Computed values

| Crystal | Space group | Functional | Mean electron effective mass [electron masses] |
|---|---|---|---|
| TlPF<sub>6</sub> | R-3 | DFT (PBEsol) | 0.72 |
| K<sub>2</sub>CaCdBiSb | I2<sub>1</sub>2<sub>1</sub>2<sub>1</sub> | HISS | 0.12 |